AlO4W in Cmmm, no. 65, -4.5% axial strain along [001] at fixed cross-section by HSE06 hybrid DFT (remark: without LO-TO splitting) → ω_max(Γ) 945 cm⁻¹
Be2Hg2STe3 in Pmm2, no. 25 by r²SCAN0 → computed minimum direct energy gap 1.903 eV
RuSnTiZn in I-4m2, no. 119 by HSE06 hybrid DFT (remark: doubtful: it includes the strain energy of another functional's geometry) → E_form -0.3 eV/atom
HgK2Se4Sn in I-42m, no. 121, biaxially strained by +3% in the (001) plane by r²SCAN+rVV10 → ΔE vs. the undeformed cell 7.738 meV atom⁻¹, avg. in-plane stress (+ = tension) 1.421 GPa